First-principles data

Within r2SCAN meta-GGA, orthorhombic Co2Pt in Immm is found to have a theoretical density of 13.84 g cm⁻³, a formation energy with respect to competing phases of 71 meV atom⁻¹, a cohesive energy of the solid of 5.10 eV per atom and a D(EF) of 0.98 per eV per atom.

Mg2In2Se5 in C2 was studied in r²SCAN+rVV10, where its theoretical density equals 4.46 g cm⁻³, its formation energy with respect to competing phases equals 32 meV atom⁻¹ and its cohesive energy of the solid equals 3.49 eV per atom.

LiSi2BO6 in I-42d was studied in DFT (PBE), where its theoretical density equals 2.60 g cm⁻³, its formation energy with respect to competing phases equals 74 meV atom⁻¹ and its cohesive energy of the solid equals 6.13 eV per atom.

Within r2SCAN meta-GGA, cubic CaLaAg2 in Fm-3m is found to have a theoretical density of 6.22 g cm⁻³, a cohesive energy of the solid of 3.24 eV per atom and a D(EF) of 0.787 per eV per atom.

Within r2SCAN meta-GGA, orthorhombic YHfHgGa2 in Pmc21 (nonmagnetic calculation) is found to have a theoretical density of 9.90 g cm⁻³, a cohesive energy of the solid of 3.83 eV per atom and a D(EF) of 0.50 per eV per atom.

LiFeO2 in P-4m2 was studied in r²SCAN+U, where its theoretical density equals 3.62 g cm⁻³. Experimentally, LiFeO2 (cubic, Fm-3m) has a density of 4.368 g/cm³ (single crystal).

Ca(O2)2 in Cmmm was studied in r2SCAN meta-GGA, where its theoretical density equals 2.53 g cm⁻³, its formation energy with respect to competing phases equals 163 meV atom⁻¹ and its cohesive energy of the solid equals 3.83 eV per atom.

Within DFT (PBE), Fe2CoB in Pna21 is found to have a theoretical density of 7.78 g cm⁻³, a formation energy with respect to competing phases of 14 meV atom⁻¹, a cohesive energy of the solid of 5.50 eV per atom and a D(EF) of 0.57 per eV per atom.

tetragonal La3NiSb4Te2 in P4/nmm was studied in r2SCAN meta-GGA, where its theoretical density equals 7.01 g cm⁻³, its formation energy with respect to competing phases equals 19 meV atom⁻¹, its cohesive energy of the solid equals 4.35 eV per atom and its D(EF) equals 0.30 per eV per atom.

Within r2SCAN meta-GGA, orthorhombic LiNi2O4 in Imma is found to have a theoretical density of 4.85 g cm⁻³, a formation energy with respect to competing phases of -41 meV atom⁻¹ and a cohesive energy of the solid of 4.52 eV per atom.

Within r2SCAN meta-GGA, hexagonal CaHgPb in P63mc is found to have a theoretical density of 8.87 g cm⁻³, a formation energy with respect to competing phases of -8 meV atom⁻¹, a cohesive energy of the solid of 2.31 eV per atom and a D(EF) of 0.17 per eV per atom.

Within r2SCAN meta-GGA, tetragonal CsCu2F6 in I41/amd is found to have a theoretical density of 4.67 g cm⁻³, a cohesive energy of the solid of 3.67 eV per atom and a D(EF) of 0.134 per eV per atom.

Within r2SCAN meta-GGA, Li2TlBi in Fm-3m is found to have a theoretical density of 7.75 g cm⁻³, a formation energy with respect to competing phases of 12 meV atom⁻¹, a cohesive energy of the solid of 2.30 eV per atom and a D(EF) of 0.00 per eV per atom.

Within r2SCAN meta-GGA, ZrGeP in P4/nmm is found to have a theoretical density of 6.00 g cm⁻³, a cohesive energy of the solid of 5.17 eV per atom and a D(EF) of 0.30 per eV per atom.

monoclinic Cs2HfTe3 in C2/c was studied in r²SCAN+rVV10, where its theoretical density equals 5.23 g cm⁻³ and its cohesive energy of the solid equals 3.85 eV per atom.

cubic NaBaP in F-43m was studied in r²SCAN+rVV10, where its theoretical density equals 3.27 g cm⁻³ and its cohesive energy of the solid equals 3.23 eV per atom.

monoclinic CaPb2OsO6 in P21/c was studied in r2SCAN meta-GGA, where its theoretical density equals 8.86 g cm⁻³, its cohesive energy of the solid equals 4.95 eV per atom and its D(EF) equals 0.208 per eV per atom.

Within r2SCAN meta-GGA, tetragonal Y5Ni2Sb in I4/mcm is found to have a theoretical density of 5.81 g cm⁻³, a cohesive energy of the solid of 4.61 eV per atom and a D(EF) of 0.81 per eV per atom.

Within r2SCAN meta-GGA, tetragonal Sr2CuTeO6 in I4/m is found to have a theoretical density of 6.12 g cm⁻³ and a cohesive energy of the solid of 4.71 eV per atom.

Within r²SCAN+rVV10, monoclinic NbOBrF2 in Cm is found to have a theoretical density of 3.90 g cm⁻³, a formation energy with respect to competing phases of 96 meV atom⁻¹ and a cohesive energy of the solid of 5.19 eV per atom.

Fe3Zn in P63/mmc was studied in r2SCAN meta-GGA, where its theoretical density equals 7.92 g cm⁻³, its formation energy with respect to competing phases equals 59 meV atom⁻¹, its cohesive energy of the solid equals 3.82 eV per atom and its D(EF) equals 0.66 per eV per atom.

Sr2YAgSe4 in C2/m was studied in r2SCAN meta-GGA, where its theoretical density equals 5.22 g cm⁻³, its formation energy with respect to competing phases equals 57 meV atom⁻¹ and its cohesive energy of the solid equals 4.44 eV per atom.

Within r2SCAN meta-GGA, Ni4Zn5Sb4 in P-43m is found to have a theoretical density of 8.09 g cm⁻³, a formation energy with respect to competing phases of 132 meV atom⁻¹, a cohesive energy of the solid of 2.88 eV per atom and a D(EF) of 0.22 per eV per atom.

Li10Be2O7 in C2 was studied in DFT (PBE), where its theoretical density equals 1.98 g cm⁻³ and its cohesive energy of the solid equals 4.37 eV per atom.